| Formula | Symmetry | System | Theory | Remark | Result |
|---|---|---|---|---|---|
| beta-Si3N4 | - | aluminum-for-silicon substitution (AlSi), 1 in 12 | DFT-LDA | doubtful: the moment doesn't fit the electron count, so bands are partly filled on this k-mesh | net magnetic moment of the simulation cell (spin only) 0.761 μ_B; largest single-site spin moment (m_max) 0.121 μ_B |
| InTe | P63/mmc | sheet, 3 layers | PBE+D3(BJ) | - | mean nearest-neighbor separation 2.824 Å; vertical distance between the top and bottom atoms 23.14 Å; mean interlayer spacing ⟨d⟩ 8.769 Å |
| TaMoCN | P-6m2 | (11-20) surface, 5.8 Å film | GGA-PBEsol | - | WF 3.94 eV |
| cadmium zinc telluride (CdZnTe2) | R3m | (11-20) surface, 9.0 Å film | PBEsol+D3(BJ) | doubtful: it includes the strain energy of another functional's geometry | surface energy γ 0.47 J/m2 |